Computed values

We ran r2SCAN on ZnPtF6 [P-31c] and found that its highest phonon frequency is 644 cm-1, its mean phonon frequency is 301 cm-1, its Debye temperature of the mean phonon frequency is 577 K, its widest phonon gap is 180 cm-1, its zero point energy is 55.9 meV/atom and its isochoric specific heat at 298 K is 0.435 J/(g K). When tetragonal Al2Pt5Y [I4/mmm] is calculated with r2SCAN, the highest phonon frequency is 390 cm-1, the mean phonon frequency is 163 cm-1, the Debye temperature of the mean phonon frequency is 313 K, the widest phonon gap is 62 cm-1, the zero point energy is 30.3 meV/atom and the isochoric specific heat at 298 K is 0.167 J/(g K). When orthorhombic CdSTe4Zn4 [Imm2] is calculated with r2SCAN+rVV10, the highest phonon frequency is 319 cm-1, the highest longitudinal phonon frequency at gamma is 319 cm-1, the mean phonon frequency is 138 cm-1, the Debye temperature of the mean phonon frequency is 265 K, the widest phonon gap is 42 cm-1 and the zero point energy is 25.7 meV/atom. We ran r2SCAN on NbSbO4 [Pna21] and found that its highest phonon frequency is 908 cm-1, its highest longitudinal phonon frequency at gamma is 908 cm-1, its mean phonon frequency is 345 cm-1, its Debye temperature of the mean phonon frequency is 662 K, its widest phonon gap is 42 cm-1 and its zero point energy is 64.1 meV/atom. We ran r2SCAN+rVV10 on Y2GeTe4 [C2/m] and found that its highest phonon frequency is 199 cm-1, its highest longitudinal phonon frequency at gamma is 199 cm-1, its mean phonon frequency is 103 cm-1, its Debye temperature of the mean phonon frequency is 198 K, its widest phonon gap is 0 cm-1 and its zero point energy is 19.2 meV/atom. When 2H-chromium diselenide is calculated with r2SCAN+rVV10 (remark: may be too low, without LO-TO splitting), the highest phonon frequency is 337 cm-1. When orthorhombic AsCa4NTe [Cmcm] is calculated with r2SCAN+rVV10, the highest phonon frequency is 516 cm-1, the mean phonon frequency is 191 cm-1, the Debye temperature of the mean phonon frequency is 366 K, the widest phonon gap is 0 cm-1, the zero point energy is 35.5 meV/atom and the isochoric specific heat at 298 K is 0.424 J/(g K). When triclinic AlGaSe3TeZn [P1] is calculated with r2SCAN+rVV10, the highest phonon frequency is 378 cm-1, the highest longitudinal phonon frequency at gamma is 378 cm-1, the mean phonon frequency is 170 cm-1, the Debye temperature of the mean phonon frequency is 326 K, the widest phonon gap is 72 cm-1 and the zero point energy is 31.6 meV/atom.